compound  space group  functional  result
BiAuS2  P3m1, trigonal  HSE06 with spin-orbit coupling  excess of the least direct gap over the band gap with spin-orbit coupling in HSE06 0.28 eV; valley splitting of the valence edge in HSE06 196 meV; share of Rashba's pattern in the conduction edge's spins in HSE06 100 %
Ga4SiO8  C2/m  HSE06  calculated least direct gap 4.62 eV; calculated band gap with spin-orbit coupling 4.60 eV